{"formula": "TiMo8", "sg": "I4/mmm", "case": "neutral interstitial H atom, Ti-rich environment, 27 atoms per supercell", "xc": "PET-OMAD-S (machine-learned potential)", "defect formation energy [eV]": -0.08}
{"formula": "Pd3Sb2S2", "sg": "I213", "case": "neutral S vacancy, 28-atom cell", "xc": "r2SCAN", "mean outward shift of the defect site's first shell of neighbours [Å]": -0.039}
{"formula": "Hf5TiPdSb", "sg": "Pmm2", "xc": "PBEsol", "energy of formation [eV/atom]": -0.32}
{"formula": "Ta4FeP", "sg": "P4/mcc", "case": "neutral P on the Fe site, 24-atom supercell", "xc": "r2SCAN", "density of states within about 0.4 eV of the Fermi level [states/eV per atom]": 0.667}
{"formula": "aluminum diboride(10-11) surface", "sg": "P6/mmm", "case": "film thickness 10.2 Å", "xc": "PBEsol", "density of states within about 0.2 eV of the Fermi level [states/eV per atom]": 0.101}
{"formula": "Y4AsTe3(100) surface", "sg": "I4/mmm", "case": "film thickness 9.0 Å", "xc": "HSE06", "remark": "doubtful", "density of states within about 0.2 eV of the Fermi level [states/eV per atom]": 0.393}
{"formula": "Sc6IrTe2", "sg": "P31m", "case": "Se substituting for Te, 1 in 12", "xc": "PBEsol", "substitution energy [eV]": -0.47}
{"formula": "MgSc5Pt4(101) surface", "sg": "P4/mmm", "case": "film thickness 9.8 Å", "xc": "r2SCAN+SOC", "density of states within about 0.2 eV of the Fermi level [states/eV per atom]": 0.741}
{"formula": "Nb3Ru", "sg": "P4/mmm", "case": "neutral Ru-on-Nb antisite (next to 4 Nb and 4 Ru), 32-atom cell", "xc": "PBEsol", "density of states within about 0.4 eV of the Fermi level [states/eV per atom]": 0.704}
{"formula": "gallium phosphide", "case": "substitutional vanadium on the Ga site, 1 out of 27", "xc": "r2SCAN", "calculated widest gap near the Fermi level [eV]": 1.143, "calculated gap between filled and empty levels [eV]": 1.143, "measured": "undoped GaP (zinc blende, F-43m): band gap 2.26 eV (indirect)"}
{"formula": "CoPdNi2(11-20) surface", "sg": "P3m1", "case": "film thickness 7.7 Å", "xc": "PBEsol", "surface energy [J/m2]": 2.24}
{"formula": "Zr2Ta3C5", "sg": "C2/m", "case": "Ge substituting for C (site 3 of 3), 1 in 15", "xc": "HSE06", "density of states within about 0.4 eV of the Fermi level [states/eV per atom]": 0.229}
{"formula": "V3Cr2(001) surface", "sg": "I4/mmm", "case": "film thickness 14.5 Å", "xc": "r2SCAN", "mean distance to the nearest neighbour [Å]": 2.460, "distance between the film's outermost nuclei [Å]": 12.78, "shortest distance between two atoms [Å]": 2.407}
{"formula": "Sr2Ir4ZnSn3", "sg": "P-4m2", "case": "neutral missing Sr atom, 30-atom supercell", "xc": "AM05", "density of states within about 0.4 eV of the Fermi level [states/eV per atom]": 0.416}
{"formula": "Mg4Pd5Au4", "sg": "P-1", "case": "substitutional Fe on the Pd site (next to 3 Au, 5 Mg and 4 Pd), 1 out of 10", "xc": "HSE06", "density of states within about 0.4 eV of the Fermi level [states/eV per atom]": 0.277, "spin polarisation near the Fermi level [%]": -2.56, "net spin moment of the cell [μB]": 3.586, "largest spin moment on one atom [μB]": 3.555}
{"formula": "MnRu2Sn(110) surface", "sg": "Fm-3m", "case": "film thickness 8.7 Å", "xc": "PBEsol", "remark": "not the ground state", "work function [eV]": 4.56}
{"formula": "MoCu3Te4", "sg": "P-43m", "case": "substitutional P on the Te site, 1 out of 16", "xc": "PET-MAD-S 1.6 (machine-learned potential)", "substitution energy [eV]": 0.08}
{"formula": "Zr2PdSb3", "sg": "P-4m2", "case": "substitutional Ti on the Zr site, 12.5% Ti-doped", "xc": "r2SCAN", "density of states within about 0.4 eV of the Fermi level [states/eV per atom]": 0.494}
{"formula": "La4Si3", "sg": "I-43d", "case": "neutral missing La atom, La-rich environment, 28 atoms per supercell", "xc": "PBEsol", "defect formation energy [eV]": 3.44}
{"formula": "GaAl2As3(11-20) surface", "sg": "P3m1", "case": "film thickness 6.0 Å", "xc": "PBEsol+D3", "electron affinity [eV]": 4.89}
{"formula": "tetragonal gadolinium niobate(001) surface", "case": "film thickness 5.5 Å", "xc": "HSEsol", "ionization energy [eV]": 8.22}
{"formula": "Co3Ni5", "sg": "P2/m", "xc": "r2SCAN", "net moment [μB/atom]": 1.12}
{"formula": "Ti3Pd4Ag", "sg": "Pmma", "case": "substitutional Zn on the Pd site (site 2 of 2), 1 out of 16", "xc": "PBEsol", "substitution energy [eV]": 0.68}
{"formula": "KSnFI2", "sg": "P21/m", "xc": "TM", "remark": "doubtful: it includes the strain energy of another functional's geometry", "energy of formation [eV/atom]": -1.63}
{"formula": "HfNbNiSi2", "sg": "C2/m", "xc": "r2SCAN+rVV10", "energy of formation [eV/atom]": -0.84}
{"formula": "Cd3Zn5Te8", "sg": "R3m", "case": "neutral Te vacancy (site 2 of 8), 48-atom cell, from the pure elements", "xc": "r2SCAN+D4", "remark": "doubtful: it includes the strain energy of another functional's geometry", "defect formation energy [eV]": 3.20}
{"formula": "BaAg2BiAs(100) surface", "sg": "P4/nmm", "case": "film thickness 9.4 Å", "xc": "MACE-MPA-0 (machine-learned potential)", "surface energy [J/m2]": 0.49}
{"formula": "HfTaCN(11-20) surface", "sg": "P3m1", "case": "film thickness 4.6 Å", "xc": "r2SCAN", "mean distance to the nearest neighbour [Å]": 2.056, "distance between the film's outermost nuclei [Å]": 3.046, "shortest distance between two atoms [Å]": 1.986}
{"formula": "Zn3TeSe2", "sg": "I212121", "xc": "LDA", "calculated band gap [eV]": 0.58}
{"formula": "TaTi2NbAl4", "sg": "I4/mmm", "xc": "HSE06", "density of states within about 0.4 eV of the Fermi level [states/eV per atom]": 0.469}
{"formula": "CoNi11Zn4C2", "sg": "Fmmm", "xc": "SevenNet-0 (machine-learned potential)", "volume [Å³/atom]": 11.0}
{"formula": "distrontium cuprate", "sg": "Immm", "xc": "PBEsol", "density of states within about 0.4 eV of the Fermi level [states/eV per atom]": 0.125}